First-principles data

| Crystal | Case | Functional | Remark | Standard deviation over atoms of the initial-state In 1s shift [eV] | Lowest initial-state In 1s binding-energy shift (relative to their mean) [eV] | Highest initial-state In 1s binding-energy shift (relative to their mean) [eV] |
|---|---|---|---|---|---|---|
| amorphous In-Ga-O with In:Ga = 1:5 | 12 In atoms, defect-free, quenched sample 7 | r2SCAN | not checked against measurements; a learned potential made the glass | 0.32 | -0.73 | 0.31 |
| amorphous In-Ga-O with In:Ga = 1:2 | 24 In atoms, defect-free, quenched sample 3 | r2SCAN | not checked against measurements; a learned potential made the glass | 0.27 | -0.65 | 0.40 |
| amorphous In-Zn-O with In:Zn = 2:1 | 48 In atoms, defect-free, quenched sample 8 | r2SCAN | not checked against measurements; a learned potential made the glass | 0.28 | -0.76 | 0.65 |